V_O + H near the interface of a-SiO2 on a-InGaZnO4, distance from interface 1 into the amorphous InGaZnO4: 2.2 Å; HISS (remark: one site in one model; a metastable level in HSE06; the passivant doesn't stay bonded at the defect; includes a wider rearrangement of the stack; its depth differs with its charge; the same calculation in HSE06 missed its lab check); trap energy ET − EV for the +2/+1 transition, with respect to the a-InGaZnO4 valence band 2.09 eV